When Fe3Pt4Cu [P4/mmm] is calculated with r2SCAN, the shear elastic modulus is 81.9 GPa, the Young's modulus E is 218 GPa, the Poisson's ratio σ is 0.33, the volumetric mass density is 15.2 g/cm^3, the bulk modulus (K) is 216 GPa and the universal elastic anisotropy index is 0.73.
We ran r2SCAN on tetragonal ordered CoPdAs$_{0.5}$P$_{0.5}$ [#99] and found that its shear elastic modulus is 63.6 GPa, its Young's modulus E is 171 GPa, its Poisson's ratio σ is 0.34, its volumetric mass density is 9.24 g/cm^3, its bulk modulus (K) is 180 GPa and its universal elastic anisotropy index is 0.27.
We ran r2SCAN on cubic In3 Ru1 Sc1 [#221] and found that its shear elastic modulus is 44.1 GPa, its Young's modulus E is 116 GPa, its Poisson's ratio σ is 0.32, its volumetric mass density is 8.19 g/cm^3, its bulk modulus (K) is 106 GPa and its universal elastic anisotropy index is 2.7.
When C13H9ClO2 [P-1] is calculated with r2SCAN+rVV10, the shear elastic modulus is 4.3 GPa, the Young's modulus E is 11.5 GPa, the Poisson's ratio σ is 0.34, the volumetric mass density is 1.53 g/cm^3, the bulk modulus (K) is 11.7 GPa and the universal elastic anisotropy index is 2.4.
We ran r2SCAN+rVV10 on orthorhombic Er1 I1 Se1 [#59] and found that its shear elastic modulus is 16.5 GPa, its Young's modulus E is 39.6 GPa, its Poisson's ratio σ is 0.20, its volumetric mass density is 6.05 g/cm^3, its bulk modulus (K) is 14.8 GPa and its universal elastic anisotropy index is 3.1.
We ran r2SCAN on tetragonal ordered ZrSn$_{0.5}$Si$_{0.5}$Te [#115] and found that its shear elastic modulus is 57.7 GPa, its Young's modulus E is 143 GPa, its Poisson's ratio σ is 0.24, its volumetric mass density is 7.10 g/cm^3, its bulk modulus (K) is 89.1 GPa and its universal elastic anisotropy index is 0.65.
We ran r2SCAN+rVV10 on C16H11Cl4CsO6 [P-1] and found that its shear elastic modulus is 4.8 GPa, its Young's modulus E is 12.8 GPa, its Poisson's ratio σ is 0.32, its volumetric mass density is 1.97 g/cm^3, its bulk modulus (K) is 10.8 GPa and its universal elastic anisotropy index is 3.4.
When tetragonal ordered SrMg$_{0.5}$Zn$_{1.5}$Ge$_{2}$ [#115] is calculated with r2SCAN, the shear elastic modulus is 39.3 GPa, the Young's modulus E is 97.2 GPa, the Poisson's ratio σ is 0.24, the volumetric mass density is 5.45 g/cm^3, the bulk modulus (K) is 61.3 GPa and the universal elastic anisotropy index is 0.18.
When tetragonal In6 Pt1 Y1 [#123] is calculated with r2SCAN, the shear elastic modulus is 19.8 GPa, the Young's modulus E is 54.2 GPa, the Poisson's ratio σ is 0.37, the volumetric mass density is 8.21 g/cm^3, the bulk modulus (K) is 68.7 GPa and the universal elastic anisotropy index is 0.26.
We ran r2SCAN on monoclinic S5 Se2 Y5 [#12] and found that its shear elastic modulus is 36.9 GPa, its Young's modulus E is 95.5 GPa, its Poisson's ratio σ is 0.29, its volumetric mass density is 4.43 g/cm^3, its bulk modulus (K) is 76.4 GPa and its universal elastic anisotropy index is 0.54.
We ran r2SCAN+rVV10 on trigonal Ba2 Bi6 Pd1 [#164] and found that its shear elastic modulus is 8.3 GPa, its Young's modulus E is 23.5 GPa, its Poisson's ratio σ is 0.42, its volumetric mass density is 9.48 g/cm^3, its bulk modulus (K) is 47.9 GPa and its universal elastic anisotropy index is 2.3.
We ran r2SCAN on monoclinic Ba3 Ni1 Zn3 [#12] and found that its shear elastic modulus is 7.6 GPa, its Young's modulus E is 20.6 GPa, its Poisson's ratio σ is 0.35, its volumetric mass density is 5.28 g/cm^3, its bulk modulus (K) is 22.0 GPa and its universal elastic anisotropy index is 0.77.
When cubic As7 Ga8 N1 [#216] is calculated with r2SCAN, the shear elastic modulus is 47.0 GPa, the Young's modulus E is 117 GPa, the Poisson's ratio σ is 0.25, the volumetric mass density is 5.39 g/cm^3, the bulk modulus (K) is 77.2 GPa and the universal elastic anisotropy index is 0.41.
We ran r2SCAN on BiRhF6 [R-3] and found that its shear elastic modulus is 17.1 GPa, its Young's modulus E is 42.1 GPa, its Poisson's ratio σ is 0.23, its volumetric mass density is 6.00 g/cm^3, its bulk modulus (K) is 23.7 GPa and its universal elastic anisotropy index is 5.0.
When MgPt7Sb2 [I4/mmm] is calculated with r2SCAN, the shear elastic modulus is 62.5 GPa, the Young's modulus E is 168 GPa, the Poisson's ratio σ is 0.35, the volumetric mass density is 15.3 g/cm^3, the bulk modulus (K) is 182 GPa and the universal elastic anisotropy index is 0.64.
When tetragonal Ga1 Pt4 Ti5 [#123] is calculated with r2SCAN, the shear elastic modulus is 96.0 GPa, the Young's modulus E is 245 GPa, the Poisson's ratio σ is 0.28, the volumetric mass density is 11.7 g/cm^3, the bulk modulus (K) is 184 GPa and the universal elastic anisotropy index is 0.70.
When Fe2Te3Se [Pm] is calculated with r2SCAN, the shear elastic modulus is 30.7 GPa, the Young's modulus E is 76.1 GPa, the Poisson's ratio σ is 0.24, the volumetric mass density is 6.67 g/cm^3, the bulk modulus (K) is 46.7 GPa and the universal elastic anisotropy index is 0.34.
We ran r2SCAN on orthorhombic Al5 Cu5 Sc2 [#47] and found that its shear elastic modulus is 80.5 GPa, its Young's modulus E is 196 GPa, its Poisson's ratio σ is 0.22, its volumetric mass density is 4.96 g/cm^3, its bulk modulus (K) is 116 GPa and its universal elastic anisotropy index is 0.04.
When tetragonal Au1 Pt4 Zn1 [#123] is calculated with r2SCAN, the shear elastic modulus is 59.1 GPa, the Young's modulus E is 163 GPa, the Poisson's ratio σ is 0.38, the volumetric mass density is 18.9 g/cm^3, the bulk modulus (K) is 223 GPa and the universal elastic anisotropy index is 0.71.
We ran r2SCAN+rVV10 on monoclinic Ce1 Cs2 Sc2 Se6 [#12] and found that its shear elastic modulus is 18.0 GPa, its Young's modulus E is 46.0 GPa, its Poisson's ratio σ is 0.27, its volumetric mass density is 4.55 g/cm^3, its bulk modulus (K) is 33.9 GPa and its universal elastic anisotropy index is 0.91.
When Sr3HfV2O9 [C2] is calculated with r2SCAN+U, the shear elastic modulus is 102 GPa, the Young's modulus E is 254 GPa, the Poisson's ratio σ is 0.25, the volumetric mass density is 6.19 g/cm^3, the bulk modulus (K) is 167 GPa and the universal elastic anisotropy index is 0.03.
When trigonal Au1 Ni8 Zr3 [#156] is calculated with r2SCAN, the shear elastic modulus is 77.5 GPa, the Young's modulus E is 204 GPa, the Poisson's ratio σ is 0.32, the volumetric mass density is 9.69 g/cm^3, the bulk modulus (K) is 187 GPa and the universal elastic anisotropy index is 0.24.
When monoclinic Al8 Mo1 W2 [#12] is calculated with r2SCAN, the shear elastic modulus is 119 GPa, the Young's modulus E is 286 GPa, the Poisson's ratio σ is 0.20, the volumetric mass density is 6.88 g/cm^3, the bulk modulus (K) is 160 GPa and the universal elastic anisotropy index is 0.26.
We ran r2SCAN on SrMg11Au [C2/m] and found that its shear elastic modulus is 24.7 GPa, its Young's modulus E is 61.6 GPa, its Poisson's ratio σ is 0.25, its volumetric mass density is 2.99 g/cm^3, its bulk modulus (K) is 40.6 GPa and its universal elastic anisotropy index is 0.42.